{"compound": "I4/mmm In(101) deposited on Fm-3m BaF2(111)", "method": "r²SCAN+rVV10", "shortest interatomic distance across the interface [Å]": 2.68, "interface dipole Δ [eV]": 0.870}
{"compound": "Fm-3m TiN(100) on I41/amd Mo2N(001)", "method": "r²SCAN+rVV10", "work of separation W_sep [J m⁻²]": 3.92, "shortest interatomic distance across the interface [Å]": 2.09, "work function of TiN minus that of Mo2N [eV]": -0.937}
{"compound": "Fm-3m Pt(111) deposited on R-3 La4Ti3O12(0001)", "method": "r²SCAN+rVV10", "remark": "this method failed a lab check: work of separation", "work of separation W_sep [J m⁻²]": 1.11}
{"compound": "P-3m1 MgCl2(0001) deposited on F-43m BeTe(110)", "method": "r²SCAN+rVV10", "work of separation W_sep [J m⁻²]": 0.145, "shortest interatomic distance across the interface [Å]": 3.62, "interface dipole Δ [eV]": -0.0108}
{"compound": "RaLaFe2O5", "space_group": "Pmma, #51", "method": "r²SCAN", "maximum local moment m_max [μ_B]": 3.58, "spontaneous magnetization [T]": 0.00, "ferromagnetic stabilization energy relative to the lowest competing magnetic order [meV per magnetic atom]": -159.4}
{"compound": "Pd2Si on BeTe(110)", "method": "r²SCAN with HSE06 band edges", "remark": "this method failed a lab check: a barrier's change between two contacts on one III–V crystal; this method failed a lab check: a barrier's change between two nitrides or other such compounds on Si or Ge", "n-type barrier height [eV]": 1.77, "p-type barrier height [eV]": 0.641}
{"compound": "Fm-3m Ar(110) grown on R-3 MgPdF6(01-12), coincidence cell 2", "method": "r²SCAN+rVV10 with HSE06 band edges", "valence band discontinuity ΔE_v (positive if higher in Ar) [eV]": -0.184, "conduction band discontinuity ΔE_c (positive if higher in Ar) [eV]": 5.99}
{"compound": "AgNbO3/SrZr0.75Hf0.25O3 heterostructure, pseudomorphic on NdScO3(001)", "method": "a dielectric-dependent hybrid+SOC", "valence band discontinuity ΔE_v (positive if higher in AgNbO3) [eV]": 1.33, "calculated band gap E_g of AgNbO3 [eV]": 2.22, "calculated band gap E_g of SrZr0.75Hf0.25O3 [eV]": 5.97}
{"compound": "P63mc BeO(10-10) deposited on I-42d ZnCN2(100)", "method": "r²SCAN+rVV10", "work of separation W_sep [J m⁻²]": 0.666, "shortest interatomic distance across the interface [Å]": 1.85, "interface dipole Δ [eV]": -0.0149}
{"compound": "InGaAs (75% In)/In0.4375Al0.0625Ga0.5As heterostructure, pseudomorphic on InP(001)", "method": "HSE06+SOC", "conduction band discontinuity ΔE_c (positive if higher in In0.4375Al0.0625Ga0.5As) [eV]": 0.222, "valence band discontinuity ΔE_v (positive if higher in In0.75Ga0.25As) [eV]": 0.0802, "calculated band gap E_g of In0.75Ga0.25As [eV]": 0.448, "calculated band gap E_g of In0.4375Al0.0625Ga0.5As [eV]": 0.751}
{"compound": "I4/mmm CaO2(001) grown on Fd-3m C(100)", "method": "r²SCAN+rVV10 with HSE06 band edges", "valence band discontinuity ΔE_v (positive if higher in CaO2) [eV]": 0.793, "conduction band discontinuity ΔE_c (positive if higher in CaO2) [eV]": 0.598}
{"compound": "Fm-3m PbTe(100) deposited on R-3 Y6WO12(11-20)", "method": "r²SCAN+rVV10", "work of separation W_sep [J m⁻²]": 0.733, "shortest interatomic distance across the interface [Å]": 2.38, "interface dipole Δ [eV]": 1.86}
{"compound": "P4/nbm BaAl2Te4(100) deposited on I4/mmm Ca4P2O(001)", "method": "r²SCAN+rVV10", "work of separation W_sep [J m⁻²]": 0.290, "shortest interatomic distance across the interface [Å]": 3.12, "interface dipole Δ [eV]": 0.351}
{"compound": "Fm-3m MgO(100) on P4/nmm NaMgAs(001)", "method": "r²SCAN+rVV10 with HSE06 band edges", "valence band discontinuity ΔE_v (positive if higher in MgO) [eV]": -2.97, "conduction band discontinuity ΔE_c (positive if higher in MgO) [eV]": 1.97}
{"compound": "MoSi2N4 on WSeS", "method": "r²SCAN+rVV10", "binding energy between the layers [meV/Å²]": 19.4, "van der Waals gap [Å]": 3.33, "interface dipole Δ [eV]": -0.120}
{"compound": "Pt(111)/ML α-In2Se3 (octahedral In down) junction", "method": "r²SCAN+rVV10", "remark": "the sheet didn't stay whole", "unrelaxed work of separation W_sep [J m⁻²]": 1.66, "equilibrium interlayer distance d_eq [Å]": 2.38, "contact work function [eV]": 5.85, "vacuum-level shift ΔE_vac upon sheet adsorption [eV]": -1.72}
{"compound": "Imm2 Cu2SnTe3(101) deposited on Fm-3m Cu(111)", "method": "r²SCAN+rVV10", "work of separation W_sep [J m⁻²]": 1.56, "shortest interatomic distance across the interface [Å]": 2.46, "work function of Cu2SnTe3 minus that of Cu [eV]": -0.432}
{"compound": "Fm-3m CaO(100) deposited on Pmc21 ScAlN2(110) [wurtzite (10-10)], coincidence cell 2", "method": "r²SCAN+rVV10", "work of separation W_sep [J m⁻²]": 1.36, "shortest interatomic distance across the interface [Å]": 1.93, "interface dipole Δ [eV]": -1.56}
{"compound": "Fm-3m Ac(100) deposited on Fm-3m LiCl(100)", "method": "r²SCAN+rVV10", "shortest interatomic distance across the interface [Å]": 3.39, "interface dipole Δ [eV]": 0.784}
{"compound": "P63mc BeO(0001)A on P63/mmc LiO(0001)", "method": "r²SCAN+rVV10 with HSE06 band edges", "valence band discontinuity ΔE_v (positive if higher in BeO) [eV]": -1.87, "conduction band discontinuity ΔE_c (positive if higher in BeO) [eV]": 3.36}
{"compound": "I41/amd HfSiO4(100) on Pnma Ca2GeO4(101)", "method": "r²SCAN+rVV10", "work of separation W_sep [J m⁻²]": 1.77, "shortest interatomic distance across the interface [Å]": 2.01, "interface dipole Δ [eV]": 3.14}
{"compound": "Fm-3m Au(100) deposited on R-3m ScAlCO(10-11)", "method": "r²SCAN+rVV10", "shortest interatomic distance across the interface [Å]": 2.14, "interface dipole Δ [eV]": 2.16}
{"compound": "P63/mmc Cd(0001) on F-43m AlSb(111)B, fit 2", "method": "r²SCAN+rVV10 with HSE06 band edges", "remark": "this method failed a lab check: a barrier's change between two metals on one substrate", "n-type barrier height [eV]": 1.25, "p-type barrier height [eV]": 0.300}
{"compound": "Fm-3m Au(111) deposited on 4H SiC(11-20), coincidence cell 2", "method": "r²SCAN+rVV10", "shortest interatomic distance across the interface [Å]": 2.19, "interface dipole Δ [eV]": 0.271}